formula, system, functional, remark, result
the aqueous cleavage of the Nb-N bond of NbO(OH)2-NHNbO(OH)2 (a cluster model of the oxidised surface of a nitride of Nb) by HF with H3O⁺, "3 further explicit waters, etchant at 1 mol/L, its parts already together, a path on which the metal first binds the new group", r2SCAN-D4/SMD//B3LYP-D4, "this method missed its lab check; the change with temperature is unreliable; the metal has fewer neighbors than in many solids, so may react far more easily than its film; the metal may hold too few waters; ωB97M-V's barriers on metals are below measured ones; forms with a further bridge, which can be much lower, were left out", "log10 of the Eyring rate per bond in s⁻¹ (80 °C, 1 mol/L of preassociated etchant) 6.9"
clean RuAl(110), "C atom (bonded to H and 2 C) of intact adsorbed aniline, adsorbate coverage of 1.00 per nm²", r2SCAN+rVV10, -, bond length C-H 1.10 Å; shortest bond length C-C 1.38 Å; longest bond length C-C 1.46 Å; height above the adsorbate-free surface's top heavy atom 2.1 Å
amorphous In-Ga-Zn oxide (In:Ga:Zn = 2:2:1), "In atom (bonded to 6 O; 2.60 Å from the defect) at interstitial H (charge -1; as a hydroxyl; nearest metals Ga at 2.3 Å, In at 2.6 Å, In at 2.7 Å, Ga at 2.7 Å and In at 2.9 Å)", HSE06 on r2SCAN geometries, "such values missed their lab check, which had only other elements; a learned potential made the glass; the structure isn't a minimum in HSE06; metals trap two of the electrons, and in HSE06 such forms are almost never as stable as charge +1; the sign means little, as η is near 1", quadrupole coupling C_Q of ¹¹⁵In -193 MHz
the gas-phase reaction Al(hfac)I2 → Al(hfac)I + I, hfac: hexafluoroacetylacetonate, r2SCAN-D4//PBE0-D3(BJ), not checked against measurements, reaction enthalpy at 298 K 274.3 kJ/mol
reaction Sc(cyclo[C(CH2)CHCHCHCH])* → Sc* + cyclo[C(CH2)CHCHCHCH]* on Al/Sc-terminated Al3Sc(111) precovered with 12.1 N per nm², periodic surface cell of 1.16 square nanometres, harmonic transition-state theory on RPBE//rev-vdW-DF2, "the surface itself rearranges; the layer rearranges into a higher form than its reference, and a lower one may exist; the layer rearranges into a lower form than its reference; the layer has a lower arrangement that the search missed; counts from the reactant's rearranged layer; the top may be too high, as its layer is in a higher form than the reactant's; may include a further rebuilding of the surface", "log10 of the backward rate constant in s⁻¹ (300 °C, per site at unit coverages) -11.0"
gaseous GeMe3(NH2), name: aminotrimethylgermane, ωB97X-D3(BJ), -, largest C-Ge-N angle 113 degrees
"bare, unpassivated amorphous InGaZnO4", "F atom (bonded to Zn and Ga of the surface) of reacted CF2 (split into CF (on Ga and O) and F (on Ga and Zn)), adsorbate coverage of 0.86 per nm²", PBEsol ΔSCF on r2SCAN+rVV10 geometries, "its lab check passed, but had no case like this; one small patch, and a learned potential made the glass; other products may be lower", "core-level F 1s binding energy (from the vacuum level of the adsorbate-free surface, calibrated to one measured line) 690.14 eV"
an extra H atom in amorphous TaN, "in one cell, at the highest saddle of the easiest endless path, with nearby atoms Ta 1.82, Ta 1.83, Ta 1.85 Å away", r2SCAN meta-GGA, a learned potential made the glass, imaginary vibrational frequency of H in the fixed host (lowest of three modes) 795 cm⁻¹; vibrational frequency of H in the fixed host (middle of three modes) 1684 cm⁻¹; vibrational frequency of H in the fixed host (highest of three modes) 2019 cm⁻¹
"Ge–Ge bond-breaking reaction between OH⁻ and GeH(SiH3)2-GeH3, a cluster model for SiGe, in water", "3 more waters included explicitly, 1 mol dm⁻³ etchant, proceeds directly with no adduct", ωB97M-V/SMD//B3LYP-D4, this method missed its lab check; the change with temperature is unreliable; ωB97M-V's barriers for Ge and SiGe are far above those from measured etch rates, "Gibbs energy barrier at 80 °C (largest rise from the reactants or any minimum reached first) 126.9 kJ/mol; log10 of the Eyring rate per bond in s⁻¹ (80 °C, 1 mol/L of etchant) -5.9"
SiHCl on the Co/Si-terminated (100) surface of CoSi, -, optB88-vdW//rev-vdW-DF2, the same calculation in rev-vdW-DF2 missed its lab check, "formation energy (against SiH4(g), HCl(g) and H2(g)) -1.67 eV"
fluorinated anatase TiO2 (101) slab with 10.3 F atoms per square nanometre, "reaction Ti* + F* + CH4(g) → Ti(CH3)* + HF(g) at a top Ti atom (originally bonded to 4 O and 2 F), in-plane supercell area: 1.16 nm2", HSE06-D3(BJ)//r2SCAN+rVV10, not checked against measurements; a state may be metastable, reaction energy of the ligand's uptake 1.76 eV
an extra Sr atom in amorphous SiO2, "charge +2, Fermi level at mid-gap, mean over cells' lowest sites", r2SCAN+rVV10 on r2SCAN geometries, not checked against measurements; a learned potential made the glass, solution energy (against bulk Sr) -2.79 eV; solution energy (against a free Sr atom) -4.77 eV
bare W(110) surface, "reaction MoCl5 → MoCl4* + Cl* at a full inhibitor layer of pentanenitrile (bound by BuCN → C5H8N* + ½ H2; 2.7 per nm²), lateral cell area 1.48 nm², under 10 Pa of gas", transition-state theory on rev-vdW-DF2//r2SCAN+rVV10, "not checked against measurements; an unconfirmed saddle; the inhibitors move aside, over an unknown barrier; with estimated vibrations", log10 of the rate constant of the reaction from the adsorbed state in s⁻¹ (400 °C) 11.7
decomposition of adsorbed CH2C to adsorbed CH2 and adsorbed atomic carbon on the Co(0001) surface, -, harmonic transition-state theory on optB88-vdW//rev-vdW-DF2, the same calculation in rev-vdW-DF2 missed its lab check on barriers, "log10 of the forward rate constant in s⁻¹ (200 °C) -2.6; log10 of the forward rate constant in s⁻¹ (300 °C) 0.2; log10 of the forward rate constant in s⁻¹ (400 °C) 2.1; log10 of the backward rate constant in s⁻¹ (300 °C, per site at unit coverages) 5.8"
"single Rh atom on freestanding graphene with a H-terminated four-atom hole (one C and its three neighbours), one H on each of 6 rim atoms", transition-state structure for through-plane migration across the sheet, r2SCAN+rVV10, -, deformation energy of the sheet 1.51 eV
H2O* + Cl* → HCl* + OH* on Ru/Si-terminated CsCl-type RuSi(110), -, harmonic transition-state theory on r2SCAN+rVV10//rev-vdW-DF2, the same calculation in rev-vdW-DF2 missed its lab check on barriers, "log10 of the forward rate constant in s⁻¹ (200 °C, per site at unit coverages) 6.8; log10 of the forward rate constant in s⁻¹ (300 °C, per site at unit coverages) 7.9; log10 of the forward rate constant in s⁻¹ (400 °C, per site at unit coverages) 8.7; log10 of the backward rate constant in s⁻¹ (300 °C, per site at unit coverages) 12.5"
α-quartz SiO2(0001) surface with 9.7 geminal OH groups per nm², "etch step (*O)2SiF2 + CF2(g) → (*O)SiF2-CF2-*O (CF2 inserting into the Si-O back bond), lateral cell size: 1.44 nm²", r2SCAN+rVV10, not checked against measurements, "adsorption energy before reaction (negative if bound) -0.51 eV; reaction energy (from the separated reactants to the product) -0.42 eV; reaction energy (from the separated reactants to the product, at the best site found) -0.81 eV"
gas-phase dissociative electron attachment e⁻ + Ru(MeCp)(NH2) → Ru(NH2) + MeCp⁻, -, r2SCAN-D4//ωB97X-D3(BJ), not checked against measurements, thermochemical threshold energy at 0 K 2.89 eV
gas-phase reaction BiH2(iPr) → BiH2 + iPr, -, a collision-limit estimate on ωB97M-V//PBE0-D3(BJ), not checked against measurements, log10 of an upper bound on the high-pressure rate constant in s⁻¹ (200 °C) -0.5; log10 of an upper bound on the high-pressure rate constant in s⁻¹ (300 °C) 2.9; log10 of an upper bound on the high-pressure rate constant in s⁻¹ (400 °C) 5.2
polar orthorhombic (Pca21) Hf0.5Zr0.5O2 with Sc on 6.25% of the cation sites and compensating vacancies on 1.56% of the O sites, "0% biaxial strain relative to the polar phase's (001) plane, lowest-energy orientation for this phase, one Hf15Zr15Sc2O63 SQS cell", r2SCAN meta-GGA, not checked against measurements, energy relative to the polar Pca21 film 0.0 meV per formula unit
gas-phase ion-pair formation e⁻ + Si(nBu)F3 → SiF3⁻ + nBu⁺ (rearranged) + e⁻, -, r2SCAN-D4//ωB97X-D3(BJ), not checked against measurements, thermochemical threshold energy at 0 K 8.82 eV
bare TiN(100), "bis(ethylbenzene)molybdenum adsorbed on a full inhibitor layer of aniline (bound by aniline → C6H6N* + ½ H2; 4.5 per nm²), less one molecule per cell,, 1.78 nm² cell, gas at 10 Pa", transition-state theory on r2SCAN+rVV10, not checked against measurements; a structure isn't fully relaxed; with estimated vibrations, "log10 of the equilibrium fractional coverage by the intact molecule, ignoring reactions (250 °C) -7.6"
"amorphous Al2O3 with 7.2 OH per nm², carrying the product of MoF6 → MoF5* + F* (with one of the surface's O pulled off it and onto the Mo in the product's settled form, so that the unit has no bond to the surface)", "reaction MoOF5* + H2 → MoHF5(OH)*, 1.11 nm² cell, gas at 10 Pa", transition-state theory on ωB97M-V//r2SCAN+rVV10, not checked against measurements; one patch of a glass that a learned potential made; the precursor's own reaction is doubtful; the slab has a lower form; with estimated vibrations, log10 of the rate constant of the reaction from the adsorbed state in s⁻¹ (250 °C) -13.2
wurtzite-type AlN with boron substituted on 6.25% of the cation sites, "unstressed, one Al45B3N48 SQS, uniform polarity inversion across the flat-layer hexagonal state", r2SCAN+rVV10, not checked against measurements, "switching barrier 264.8 meV per formula unit; energy of the reversed state relative to the start, with the dopants left in place 0.0 meV per formula unit"
F-decorated O vacancy near the interface of amorphous HfO2 on amorphous InGaZnO4, "1.0 Å deep in a-InGaZnO4, measured from interface 1", HSE06 hybrid DFT, one site in one model, "net spin moment (charge state -1) 0.00 μB; length of the F atom's shortest bond, to Hf (charge state -1) 2.027 Å; intrinsic atomic orbital (IAO) charge of the F atom (charge state -1) -0.56 e"
a free-standing (001) film of 6 cation layers cut from polar orthorhombic (Pca21) Hf0.5Zr0.5O2, "polar axis c, Hf and Zr in alternate planes, 1×2 cell, with 2 × (OH⁻ added on the positive face and H⁺ added on the negative face), doped with 2 Y for Hf and 1 O vacancy per 53 Å² cell, dopants in the outermost cation layer at the polarization's negative face", r2SCAN+rVV10, not checked against measurements, solution energy (taking up bixbyite Y2O3 and giving off monoclinic HfO2) -0.396 eV per Y
amorphous InGaZnO_x (In/Ga/Zn molar ratio 5/1/6), "O atom (bonded to 2 In and 3 Zn; 3.75 Å from the defect) at interstitial H (charge -1; as a hydroxyl; nearest metals Zn at 2.1 Å, In at 2.4 Å, Zn at 2.5 Å, Zn at 2.6 Å and Zn at 2.9 Å)", HSE06 on r2SCAN geometries, "such values missed their lab check; a learned potential made the glass; the structure isn't a minimum in HSE06; it may ionize in a larger cell; metals trap two of the electrons, and in HSE06 such forms are almost never as stable as charge +1; includes a lasting rearrangement of the glass", quadrupole coupling C_Q of ¹⁷O -1.16 MHz
the reaction Rh(acac)(cod)* → Rh(CH3C(O)CHC(CH2)O)(cod)* + H* on Rh(111) precovered with 5.7 NH per nm², "1.57 nm² cell, acac: acetylacetonate, cod: 1,5-cyclooctadiene", optB88-vdW//rev-vdW-DF2, the same calculation in rev-vdW-DF2 missed its lab check on clean surfaces' barriers; it binds differently on the clean surface, "energy of the transition state less that on the clean surface, both relative to the gas 2.23 eV"
F on O's site in amorphous In-Ga-Zn oxide (In:Ga:Zn = 3:1:1), "at an O site originally bonded to Ga at 1.86 Å, Zn at 2.06 Å, In at 2.34 Å, In at 2.48 Å", r2SCAN meta-GGA, a learned potential made the glass; not checked against measurements; one site in one model, "reaction energy of filling the O vacancy (negative if favourable) (from ½F2, charge 0 when empty and +1 when filled, Fermi level at the conduction band minimum) -5.44 eV; reaction energy of filling the O vacancy (negative if favourable) (from ½F2, charge +2 when empty and +1 when filled, Fermi level at the conduction band minimum) -3.42 eV"
"fragmentation of surface-bound COOH into CO and OH adsorbates on NiSi(010) (Ni and Si in the terminating layer, unit cell edges b < a < c)", -, harmonic transition-state theory on rev-vdW-DF2, this method missed its lab check on barriers; the saddle is mainly another motion than the bond's breaking, "log10 of the forward rate constant in s⁻¹ (200 °C) 7.0; log10 of the forward rate constant in s⁻¹ (300 °C) 8.2; log10 of the forward rate constant in s⁻¹ (400 °C) 9.0; log10 of the backward rate constant in s⁻¹ (300 °C, per site at unit coverages) 0.1"
2H-WSe2, "Cl_Se–P_Se pair, 2H polytype, at the measured lattice, charge 0, atom: Cl with 3 W at 2.47 Å, part of the defect", r2SCAN ΔSCF, "such values missed their lab check, which had only other elements", core-level Cl 2p binding-energy shift (relative to Cl on Se's site at charge +1) -0.47 eV; initial-state part of the Cl 2p shift (relative to Cl on Se's site at charge +1) -0.47 eV; final-state (screening) part of the Cl 2p shift (relative to Cl on Se's site at charge +1) 0.00 eV
gaseous CuOCl, -, ωB97M-V//ωB97X-D3(BJ), -, ground-state spin multiplicity 3